Simulation summary

1. hydroxylated rutile SnO2(110), with 4.7 terminal OH and 4.7 bridging OH per nm², etch step *Sn + *OH + HF(g) + HF(g) → *Sn-F + HF(g) + H2O(g) (HF turning OH into H2O, with a second HF as the proton's relay), cell area 1.29 nm²: r²SCAN+rVV10 (remark: not checked against measurements; sensitive to the slab's thickness) E_coads (both molecules before reaction, negative when bound) -1.28 eV, ΔE (separated reactants → separated products) -0.22 eV, reaction energy from separated reactants to adsorbed products -1.50 eV, desorption energy E_des of both gas-phase products 1.29 eV